Computed values

Compound  System  Functional  Remark  Result
bare (100) face of TiN  reaction Ru(chd)(CO)3 → Ru(chd)(CO)2* + CO* (Ru(chd)(CO)3 = tricarbonyl(1,3-cyclohexadiene)ruthenium) at a full inhibitor layer of butylphosphonic acid (bound by BuPO3H2 → PC4H10O3* + ½ H2; 5.6 per nm²), less one molecule per cell,, lateral cell area 1.78 nm², under 10 Pa of gas  transition-state theory on r²SCAN+rVV10  not checked against measurements; from a constrained structure, not a true saddle; the final products' energy is unknown; with estimated vibrations  log10 of the net rate per site in s⁻¹, ignoring competing reactions (150 °C) -46.2; log10 of the net rate per site in s⁻¹, ignoring competing reactions (250 °C) -37.9; log10 of the net rate per site in s⁻¹, ignoring competing reactions (350 °C) -32.3
Σ11 (7 7 10)/(1 1 14)[1-10] asymmetric tilt grain boundary in bcc Mo  -  RPBE  the same calculation in r2SCAN missed its lab check  grain boundary energy 1.923 J/m²
electron-attachment-induced cleavage of vapor-phase SiH(OH)₃ into neutral Si(OH)₃ and the atomic hydrogen anion  -  r²SCAN-D4//ωB97X-D3(BJ)  not checked against measurements  thermochemical threshold energy at 0 K 3.21 eV
β-Si₃N₄(0001) terminated with 6.0 NH₂ and 6.0 NH groups per nm²  reaction N-H* + HfCp(NMe2)3 → N-Hf(C5H5)(NMe2)2* + HNMe2 (first ligand exchange), lateral cell area of 1.50 nm²  r²SCAN+rVV10  this method missed its lab check on barriers; includes a rearrangement after desorption  overall barrier (largest rise from any state to a later one, desorption included) 1.17 eV
the reaction CH3CN* → CH2CN* + H* on Al/Co-terminated CoAl(110)  -  harmonic transition-state theory on optB88-vdW//rev-vdW-DF2  the same calculation in rev-vdW-DF2 missed its lab check on barriers  log10 of the forward rate constant in s⁻¹ (200 °C) -1.6; log10 of the forward rate constant in s⁻¹ (300 °C) 0.9; log10 of the forward rate constant in s⁻¹ (400 °C) 2.7; log10 of the backward rate constant in s⁻¹ (300 °C, per site at unit coverages) 3.2; log10 of the reaction probability per collision from the gas (300 °C) 0.0
platinum (110) surface, bare before adsorption, with 18.4 × 10¹⁴ Cl atoms/cm² adsorbed  removal of one surface atom as Pt(g), A = 0.87 nm² per surface cell  r²SCAN+rVV10  not checked against measurements; a rebuilt layer, which a real surface needn't reach; an upper bound; its electronic state is in doubt  removal energy (at the easiest site found, with any ligands taken from the surface) 6.35 eV
Co(0001) with an adatom  reaction Co(CO)2* → Co(CO)2(g) at the added Co atom (originally bonded to 3 Co), 1.31 nm² cell  r²SCAN+rVV10  not checked against measurements  desorption energy of the etch product 4.24 eV
the gas-phase dissociation SiMe(OEt) → Si(OEt) + CH3  -  PBE0-D3(BJ)//ωB97X-D3(BJ)  not checked against measurements  bond dissociation energy at 0 K 3.05 eV